Computed values

We ran band alignment (HSE06, as a correction to r²SCAN+rVV10) on the (110) surface of elpasolite Cs₂NaBiCl₆ (against: GaAs) and found that its HSE06 conduction band offset relative to GaAs is 1.14 eV, its HSE06 valence band offset (hole barrier) from GaAs is 2.10 eV and its lowest carrier injection barrier from GaAs calculated with the HSE06 hybrid functional is 1.14 eV.
When the (11-20) surface of rhombohedral Mg₂GaSbO₆ in R3 (against: GaAs) is calculated with band alignment (HSE06, as a correction to r²SCAN+rVV10), the HSE06 conduction band offset relative to GaAs is -0.71 eV, the HSE06 valence band offset (hole barrier) from GaAs is 3.79 eV and the lowest carrier injection barrier from GaAs calculated with the HSE06 hybrid functional is -0.71 eV.
When the (10-14) surface of calcite-type GaBO₃ (against: GaAs) is calculated with band alignment (HSE06, as a correction to r²SCAN+rVV10), the HSE06 conduction band offset relative to GaAs is 0.85 eV, the HSE06 valence band offset (hole barrier) from GaAs is 4.06 eV and the lowest carrier injection barrier from GaAs calculated with the HSE06 hybrid functional is 0.85 eV.
When the (112) surface of tetragonal LiTl₂InCl₆ in I4/m (against: GaAs) is calculated with band alignment (HSE06, as a correction to r²SCAN+rVV10), the HSE06 conduction band offset relative to GaAs is 0.00 eV, the HSE06 valence band offset (hole barrier) from GaAs is 2.75 eV and the lowest carrier injection barrier from GaAs calculated with the HSE06 hybrid functional is 0.00 eV.
We ran band alignment (HSE06, as a correction to r²SCAN+rVV10) on the (10-14) surface of rhombohedral ordered In₀.₅Ga₀.₅BO₃ in R-3 (against: GaAs) and found that its HSE06 conduction band offset relative to GaAs is 0.42 eV, its HSE06 valence band offset (hole barrier) from GaAs is 3.63 eV and its lowest carrier injection barrier from GaAs calculated with the HSE06 hybrid functional is 0.42 eV.
When the (0001) surface of trigonal LiBiMgCl₆ in P312 (against: GaAs) is calculated with band alignment (HSE06, as a correction to r²SCAN+rVV10), the HSE06 conduction band offset relative to GaAs is 0.17 eV, the HSE06 valence band offset (hole barrier) from GaAs is 2.97 eV and the lowest carrier injection barrier from GaAs calculated with the HSE06 hybrid functional is 0.17 eV.